formula & symmetry & case & theory & remark & result \\
\hline
Rb2HgF4 & I4/mmm & at 2 GPa & AM05 & - & volume per atom 19 Å3/atom \\
CoPdPt & I4mm & - & vdW-DF-C09 & - & computed VBM–CBM gap 0.0 eV \\
TiO$_2$ & Pca2$_1$ & at 7.5 GPa & LDA & - & enthalpy relative to the P21/c phase 33.39 meV atom⁻¹ \\
PdPt2Co3O6 & C2/m & +1.2% biaxial strain in the (001) plane & PET-OMat-S (machine-learned potential) & - & E$_{strained}$ − E$_{unstrained}$ 3.153 meV atom⁻¹; mean in-plane stress (negative in compression) 3.907 GPa \\
SnSiO$_4$ & C222$_1$ & - & MACE-MPA-0+D3(BJ) (machine-learned potential) & - & bulk modulus B 9 GPa \\
PbZnSeTe & P3m1 & - & PET-MAD-S 1.6 (machine-learned potential) & without LO-TO splitting & highest-frequency Γ mode without LO–TO splitting 182 cm⁻¹ \\
WMn & Pm-3m & - & GGA-PBEsol & not the ground state & DOS within ~0.2 eV of E$_F$ 1.503 states/eV per atom; mean Fermi velocity ⟨v$_F$⟩ 2.892 10⁵ m/s; degree of spin polarisation around E$_F$ 52.86 %; largest local spin magnetic moment μ$_{spin}$ 0.591 μ_B; total-energy difference E − E_Cmm2 -31.74 meV atom⁻¹ \\
HfGeO$_4$ & P-4m2 & - & GW (G₀W₀@PBE) & - & computed VBM–CBM gap 2.5 eV \\
LiCrMo$_2$O$_8$ & P-1 & - & PBE+U & - & net magnetic moment μ 0.2 μ_B/atom \\
YGa$_2$AlN$_4$ & Pm & -1.6% biaxial strain in the (001) plane & LDA & - & computed VBM–CBM gap 1.8 eV \\
Sn$_2$SbNbO$_6$ & Amm2 & - & GGA-PBEsol & - & heat of formation -1.7 eV per atom \\
Sr$_3$Hf$_2$TiO$_9$ & P-3m1 & - & GGA-PBEsol & doubtful & hole effective mass (harmonic mean over directions) 1.185 m0 \\
ScInN2 & R-3m & - & LDA & - & electron band mass 0.69 m0 \\
Li$_4$Sr & P6$_3$/mmc & +1.2% uniaxial strain along [0001] & PET-OMat-S (machine-learned potential) & - & volume per atom 27 Å3/atom \\
VTiTaC3 & I4mm & -1.6% biaxial strain in the (001) plane & GGA-PBEsol & - & DOS within ~0.2 eV of E$_F$ 0.424 states/eV per atom; E$_{strained}$ − E$_{unstrained}$ 12.86 meV atom⁻¹; mean in-plane stress (negative in compression) -13.30 GPa \\
TaMoSe$_4$ & Pmmn & -1.5% biaxial strain in the (010) plane & PBE+D3(BJ) & - & distance from Mo to its farthest first-shell neighbor 2.544 Å; strain along the (010) plane normal 0.729 % \\